Computed values

| compound | space group | theory | result |
|---|---|---|---|
| MnAl2WO8 | No. 65 | r²SCAN+U | number of electrons in occupied 3d states per Mn atom 4.8; occupied Mn 3d band center relative to the valence band maximum -4.44 eV; number of electrons in occupied 3p states per Al atom 0.6; occupied Al 3p band center relative to the valence band maximum -4.49 eV; number of electrons in occupied 5d states per W atom 2.9; occupied W 5d band center relative to the valence band maximum -5.36 eV |
| Y2TaRu3 | Cmmm | DFT (r2SCAN) | NN Ta–Ru separation 2.66 Å; NN Y–Ru separation 2.79 Å |
| Fr2RaAm2O7 | No. 139 | DFT (r2SCAN) | conduction-band effective mass 3.90 m₀ |
| scheelite-type BaWO4 | I41/a | GW (G0W0 from r²SCAN) | computed Eg (direct) 7.42 eV; Z(VBM) 0.77; Z_CBM 0.82; computed E_gap with SO coupling 7.29 eV; computed minimum vertical band gap in the presence of SOC 7.37 eV |
| SrPdTeO6 | No. 149 | DFT (r2SCAN) | number of electrons in occupied 2p states per O atom 5.0; occupied O 2p band center relative to the valence band maximum -2.66 eV |
| Ti5TaC6 | No. 12 | DFT (r2SCAN) | average interband ε₂ between 800 and 2500 nm 9.1 |
| CaAl2Br8 | No. 12 | r²SCAN+rVV10 shifted to the HSE06 gap | zero-frequency electronic refractive index 1.76; electronic dielectric constant 3.08; n(589 nm) 1.79; long-wavelength birefringence 0.038; optical birefringence at 589 nm 0.040; Abbe number 36 |
| LiCeCl5 | No. 15 | r²SCAN+rVV10 | computed band gap Eg 1.69 eV |